Calculated properties

- Co2RhS4 [Imma]: r2SCAN B0 106 GPa